NiK2O2 (110) (I4/mmm), d_slab = 5.5 Å / HISS (remark: doubtful: it includes the strain energy of another functional's geometry) / surface energy γ 0.20 J/m²
CuCaAs (11-20) (P-6m2), d_slab = 10.2 Å / r2SCAN meta-GGA / surface energy γ 1.10 J/m²
Ni3V2 (001) (Cmcm), d_slab = 6.1 Å / MEAM (force field) / surface energy γ 2.04 J/m²
Al8Cu3Ag2 (110) (Cmmm), d_slab = 20.5 Å / AM05 (remark: doubtful: it includes the strain energy of another functional's geometry) / surface energy γ 1.18 J/m²
Y5TiN6 (C2/m), (010) surface, 5.0 Å film / PET-MAD-S 1.6 (machine-learned potential) / surface energy γ 2.37 J/m²
HfSrP2 (11-20) (R3m), d_slab = 9.6 Å / PET-MAD-S 1.6 (machine-learned potential) / surface energy γ 1.07 J/m²
BaV2CoO8 (P-3), (11-20) surface, 7.7 Å film / DFT (PBEsol) / surface energy γ 0.55 J/m²
half-Heusler PdZrGe (110), d_slab = 8.6 Å / MACE-MPA-0+D3(BJ) (machine-learned potential) / surface energy γ 1.97 J/m²
CrWB (001) (Pnma), d_slab = 10.6 Å / r2SCAN meta-GGA / surface energy γ 3.74 J/m²
VWFe2 (P4/mmm), (110) surface, 5.8 Å film / r2SCAN meta-GGA (remark: doubtful: it includes the strain energy of another functional's geometry) / surface energy γ 2.74 J/m²
EuFCl (100) (P4/nmm), d_slab = 10.1 Å / r2SCAN meta-GGA / surface energy γ 0.60 J/m²
ordered Cd0.8Zn0.2Se (11-20) (R3m), d_slab = 8.5 Å / optPBE-vdW (remark: doubtful: it includes the strain energy of another functional's geometry) / surface energy γ 0.37 J/m²
Cu5NiPt4 (110) (C2/m), d_slab = 10.9 Å / r2SCAN meta-GGA (remark: doubtful: it includes the strain energy of another functional's geometry) / surface energy γ 2.10 J/m²
Sr2GeAsSb (100) (P-1), d_slab = 13.5 Å / DFT (PBEsol) / surface energy γ 0.50 J/m²
Sn2AgSb (11-20) (R-3m), d_slab = 8.4 Å / r²SCAN+SOC (remark: doubtful: it includes the strain energy of another functional's geometry) / surface energy γ 0.44 J/m²
Zn4BeS5 (100) (I-4m2), d_slab = 7.4 Å / DFT (PBEsol) / surface energy γ 0.54 J/m²
MnSc6As2 (10-10) (P-62m), d_slab = 18.7 Å / r²SCAN+rVV10 / surface energy γ 1.28 J/m²
In2AuNiPd (11-20) (P3m1), d_slab = 4.3 Å / HSE06 hybrid DFT (remark: doubtful: it includes the strain energy of another functional's geometry) / surface energy γ 1.00 J/m²
NiNb2 (100) (I4/mcm), d_slab = 12.3 Å / HISS (remark: doubtful: it includes the strain energy of another functional's geometry) / surface energy γ 2.72 J/m²
ScRu2Bi (Fm-3m), (110) surface, 4.5 Å film / HSE06 hybrid DFT (remark: doubtful: it includes the strain energy of another functional's geometry) / surface energy γ 1.64 J/m²
IrCoGe2 (Fm-3m), (110) surface, 8.5 Å film / DFT-LDA (remark: doubtful: it includes the strain energy of another functional's geometry) / surface energy γ 0.90 J/m²
FePdOTe (101) (P4/nmm), d_slab = 7.0 Å / DFT (PBEsol) / surface energy γ 0.85 J/m²
Ag7Pd2 (10-10) (P-31m), d_slab = 12.8 Å / EAM (force field) / surface energy γ 1.25 J/m²
CuAg4 (110) (P4/mmm), d_slab = 6.1 Å / SevenNet-0 (machine-learned potential) / surface energy γ 0.91 J/m²